Computed values

1. AlInHf₄ (P6̄m2, #187), at the lattice parameters of Sc₄InAl: DFT-PBEsol resistivity times mean free path, ρλ (along c) 11.72 10⁻¹⁶ Ω m²
2. AlZn₃Ni₄ (I4/mmm, #139), at the lattice parameters of Pt₄Zn₃Al: DFT-HSE06 (remark: without LO-TO splitting) highest zone-center phonon 237 cm⁻¹
3. Co₂MgSrSi₂ (P3̄m1, #164): DFT-HSE06 magnetic moment 0.62 μB per atom
4. GaSnO2 (R-3m): SOGGA formation energy -1.49 eV per atom
5. Be (P63/mmc), +1.8% shear strain between [0001] and [11-20]: DFT-PBEsol density of states within about 0.2 eV of the Fermi level 0.069 states/eV per atom, Drude plasma energy (mean over directions) 5.742 eV, resistivity times mean free path, ρλ (mean over directions) 18.93 10⁻¹⁶ Ω m², energy relative to the unstrained cell 1.384 meV/atom, shear stress 3.120 GPa
6. LuCuO2 (P63/mmc), -1.5% biaxial strain in the (10-10) plane, other dimensions held: DFT-r2SCAN (remark: without LO-TO splitting) highest zone-center phonon 782 cm⁻¹
7. NbIr (P4/mmm), -1.6% biaxial strain in the (110) plane: DFT-r2SCAN lowest optical phonon at the zone centre (negative if imaginary) 146.8 cm⁻¹
8. MgPtCu2 (P4/mmm): DFT (LDA) formation energy -0.38 eV per atom
9. AlCo₂Ge₂ (P3̄m1, #164), (0001) in-plane biaxial strain of +1%: DFT (LDA) volume 13.2 Å³ per atom
10. Rb3Sc3TeSe5 (Cm): DFT-r2SCAN static dielectric constant 13.9
11. Ca₄SbTe₂Cl (I4/mmm, #139): DFT (LDA) calculated band gap 0.84 eV
12. BeCN₂ (I4̄m2, #119), -1% uniaxial strain parallel to [001]: DFT-r2SCAN mean transverse strain 0.381 %
13. AgCuScY (P4mm, #99): TPSS density of states within about 0.2 eV of the Fermi level 0.742 states/eV per atom, mean Fermi velocity 3.834 10⁵ m/s
14. 3R-molybdenum disulphide, +3% uniaxial strain parallel to [112̄0]: SevenNet-0+D3(BJ) (machine-learned potential) lowest optical phonon at the zone centre (negative if imaginary) 229.4 cm⁻¹
15. CuIrNb₂ (P4/mmm, #123): DFT-r2SCAN resistivity from phonons at 300 K (in the basal plane) 30.21 μΩ cm, resistivity from phonons at 300 K (along c) 41.06 μΩ cm, electron-phonon coupling constant λ 1.223, electrons' mean free path at 300 K 2.707 nm
16. Zn7Se5Te2 (R3m): Stillinger-Weber (force field) elastic constant C44 25.06 GPa, Poisson's ratio (Hill average) 0.316, longitudinal speed of sound in a polycrystal 4.718 km/s, transverse speed of sound in a polycrystal 2.448 km/s, elastic Debye temperature 280.9 K